First-principles data

At the DFT-r2SCAN level, Ca2ThHf6O16 in R-3 shows a D_calc of 8.60 g/cm^3, an E_hull (compound itself excluded from the hull) of 42 meV atom⁻¹ and a cohesive energy E_c of 7.50 eV atom⁻¹.

At the G0W0 with spin-orbit coupling level, Mg2CdZnSe4 in I-42m shows a computed energy band gap of 3.18 eV.

At the DFT-r2SCAN level, CdZn4TeSe4 in Imm2 shows a D_calc of 5.45 g/cm^3, an E_hull (compound itself excluded from the hull) of 37 meV atom⁻¹ and a cohesive energy E_c of 2.69 eV atom⁻¹.

According to RPBE, a (1 1 0)-oriented surface of Er2CuAl in Fm-3m has a RPBE adsorption energy of N of -1.37 eV.

According to r2SCAN, against HSE06's band edges, the point defect Co(i) in BaSrO2 in R-3m has a donor energy level below the bottom of the conduction band of 0.74 eV, an energy of the defect's acceptor level (E_VBM = 0) of 4.00 eV and a trap depth of the deepest defect level, relative to the nearest band edge of 1.67 eV.

At the r2SCANh level, Cd5ZnO6 in C2/m shows a total magnetic moment per atom of 0.00 μB per atom.

According to DFT-HSE06, SrCaMg(BO3)2 in Cm has a computed energy band gap of 6.31 eV.

At the DFT-r2SCAN level, the (111) surface of SmNiSi3 in Cmmm (no spin) shows a work function φ of 3.80 eV.